{"compound": "PdGeS", "space_group": "Pca21", "method": "r²SCAN + SOC", "remark": "The undoped crystal's own electrons and holes change the coefficient by 10 μV/K or more up to 10¹⁸ per cm³ at 300 K, up to 10¹⁹ at 600 K and up to 10²⁰ at 900 K, and the second set's often at heavier doping and lower temperature too. Those values, of which some even have their sign reversed, hang on the gap, and on giving electrons and holes the same relaxation time. r2SCAN usually makes a gap too narrow. HSE06 gives these bands a gap of 0.46 eV", "Sc (undoped, 300 K) [μV/K]": -356, "Sc (undoped, 600 K) [μV/K]": -211, "Sc (undoped, 900 K) [μV/K]": -159}
{"compound": "cadmium selenide", "space_group": "R3m, no. 160", "method": "r²SCAN+rVV10", "Cd phonon band center [cm⁻¹]": 99, "Se phonon band center [cm⁻¹]": 148}